| Formula | Symmetry | Theory | Lowest G₀W₀-BSE excitation energy at Q = 0 [eV] | Calculated exciton binding energy E$_b$ accounted for in the optical band gap [eV] |
|---|---|---|---|---|
| cubic H$_6$Rb$_2$Si | Fm$\bar{3}$m, cubic | G0W0 with the Bethe-Salpeter equation (from r²SCAN) | 4.51 | 0.76 |
| YInCl4 | C2/c | G0W0 with the Bethe-Salpeter equation (from r²SCAN) | 5.06 | 0.64 |